First-principles data

tetragonal P42/nmc ZrO2 with Ga substituting 6.25% of the cation sites and charge-compensating vacancies on 1.56% of the O sites, in-plane lattice fixed to the polar phase's (001) plane at -1% biaxial strain, most stable orientation of this phase, one Zr30Ga2O63 special quasirandom structure by LDA (remark: the same calculation in r2SCAN+rVV10 missed its lab check) -> mean static permittivity (at fixed strain) 35.3, static permittivity normal to the film (at fixed strain, with its fourfold axis in the film's plane) 42.8, lowest principal static permittivity (at fixed strain) 20.6, middle principal static permittivity (at fixed strain) 42.2, highest principal static permittivity (at fixed strain) 43.2
Gd-doped polar orthorhombic ZrO2 (Pca2₁) with Gd on 12.5% of cation sites and charge-compensating vacancies on 3.12% of O sites, cell and ions relaxed to zero stress, single Zr28Gd4O62 SQS cell by LDA (remark: a more distorted form of the stress-free polar phase is lower) -> mean static permittivity (at fixed strain) 31.2, static permittivity along the long axis a (at fixed strain) 20.8, static permittivity along b (at fixed strain) 26.8, static permittivity along the polar axis c (at fixed strain) 46.1
tetragonal P42/nmc Hf0.5Zr0.5O2 with Zn substituting 3.12% of the cation sites and charge-compensating vacancies on 1.56% of the O sites, in-plane lattice fixed to the polar phase's (001) plane at -2% biaxial strain, most stable orientation of this phase, one Zr16Hf15ZnO63 special quasirandom structure by r²SCAN+rVV10 (remark: this method missed its lab check; functionals disagree widely) -> mean static permittivity (at fixed strain) 49.4, static permittivity normal to the film (at fixed strain, with its fourfold axis along the film's normal) 18.7, lowest principal static permittivity (at fixed strain) 18.6, middle principal static permittivity (at fixed strain) 53.2, highest principal static permittivity (at fixed strain) 76.3
monoclinic (P21/c) Hf0.5Zr0.5O2 with Ga on 6.25% of the cation sites and compensating vacancies on 1.56% of the O sites, clamped to the polar phase's (001) plane at -2% biaxial strain, in its own lowest orientation, one quasi-random Hf15Zr15Ga2O63 cell by LDA (remark: not checked against measurements) -> mean static permittivity (at fixed strain) 17.8, static permittivity normal to the film (at fixed strain, with its long axis along the film's normal and its twofold axis in the film's plane) 15.4, mean optical permittivity 5.12, lowest principal static permittivity (at fixed strain) 15.0, middle principal static permittivity (at fixed strain) 18.6, highest principal static permittivity (at fixed strain) 19.8